| compound | symmetry | functional | remark | total magnetic moment per atom [μB/atom] |
|---|---|---|---|---|
| PdPtS2 | #53 | r2SCAN meta-GGA | - | 0.00 |
| GeO2 | #141 | HSE06 hybrid DFT | - | 0.00 |
| SnMoO4 | #65 | r2SCAN meta-GGA | the magnetic order is undecided | 0.33 |
| LiGaGeSi4As2 | #156 | r2SCAN+rVV10 | - | 0.00 |
| GeV(BO3)2 | #148 | r2SCAN+U | - | 0.00 |
| Sc4TiN5 | #87 | r2SCAN meta-GGA | - | 0.00 |
| Mo2NH2 | #43 | r2SCAN meta-GGA | - | 0.00 |
| Ba4Pd3Si20 | Pm-3n | r2SCAN meta-GGA | - | 0.00 |
| K2BaTe | #139 | r2SCAN+rVV10 | - | 0.00 |
| Cs8Po | #87 | r2SCAN meta-GGA | - | 0.06 |
| Al2PSe | #164 | r2SCAN+rVV10 | - | 0.00 |
| Be2BPN4 | #7 | HSE06 hybrid DFT | - | 0.00 |
| ordered Sn0.75Ge0.25 | #9 | DFT (PBEsol) | - | 0.00 |
| Y2Ag7O2Br7Cl2 | #129 | r2SCAN meta-GGA | - | 0.00 |
| LiHoMgWN4 | #33 | r2SCAN meta-GGA | 4f moments left out | 0.00 |
| TiWO5 | #8 | r2SCAN meta-GGA | - | 0.00 |
| SnGe3Se4 | R3 | B3LYP | - | 0.00 |
| Sn3W2O9 | #2 | r2SCAN meta-GGA | - | 0.00 |
| In2S3 | Cm | r2SCAN meta-GGA | - | 0.00 |
| AgMgF5 | #15 | r2SCANh | - | 0.00 |
| double perovskite Sr2ErNbO6 | - | r2SCAN+rVV10 | 4f moments left out | 0.00 |
| OsV2N6H6 | #193 | r2SCAN+rVV10 | - | 0.00 |
| YTcB2 | #62 | r2SCAN meta-GGA | - | 0.00 |
| Sn7GeO16 | Immm | r2SCAN meta-GGA | - | 0.00 |
| BaMo3S3 | #176 | r2SCAN meta-GGA | - | 0.00 |
| Nd2NiPdO5 | #76 | r2SCAN meta-GGA | 4f moments left out | 0.00 |
| Ba2LaAs2Cl | #59 | HSE06 hybrid DFT | - | 0.00 |
| Pb4MgSe5 | #79 | r2SCAN+rVV10 | - | 0.00 |
| K2InGaSn4 | #9 | r2SCAN+rVV10 | - | 0.00 |
| Hg2CdZnSe4 | P-42m | r2SCAN meta-GGA | - | 0.00 |
| orthorhombic LaGaO3 | Pnma | HSE06 hybrid DFT | - | 0.00 |
| Y5Si3N9 | #64 | r2SCAN meta-GGA | - | 0.00 |